* the reaction Rh(Me-amd)(CO)2* → Rh(Me-amd)(CO)* + CO* on Rh(111) precovered with 11.4 Al per nm², 1.57 nm² cell, Me-amd: N,N'-dimethylacetamidinate: rev-vdW-DF2 (remark: this method missed its lab check on clean surfaces' barriers; the layer has a lower arrangement that the search missed; the barrier may be far too high, as the path may not begin at the reactant's lowest pose; the surface itself rearranges; the search may have missed a lower arrangement of the layer; only an estimate, as no saddle converged) ETS relative to the gas-phase reactant -3.23 eV
* the reaction Ru(C6H6)(tmm)* → Ru(C6H6)* + tmm* on Ru(0001) precovered with 10.1 H per nm², 1.59 nm² cell, tmm: trimethylenemethane: RPBE//rev-vdW-DF2 (remark: the barrier may be too high, as the path starts above the reactants' lowest state; the search may have missed a lower arrangement of the layer; the path may rise further; any barrier to entering the layer is left out; only an estimate, as no saddle converged) ETS relative to the gas-phase reactant 0.90 eV
* the reaction Mo(CH2CHCHCH2)3* → Mo(CH2CHCHCH2)2(CH2CHCCH2)* + H* on Mo(110) precovered with 9.1 CO per nm², 1.75 nm² cell: RPBE//rev-vdW-DF2 (remark: any barrier to entering the layer is left out) ETS relative to the gas-phase reactant 3.57 eV
* reaction Ir(C2H4)2(Cp)* → Ir(C2H4)(Cp)* + C2H4* on Ir(211) precovered with 1.6 (Cp) per nm², simulation cell of 1.82 nm² in the surface plane: r2SCAN+rVV10//rev-vdW-DF2 (remark: the same calculation in rev-vdW-DF2 missed its lab check on clean surfaces' barriers) ETS relative to the gas-phase reactant -3.18 eV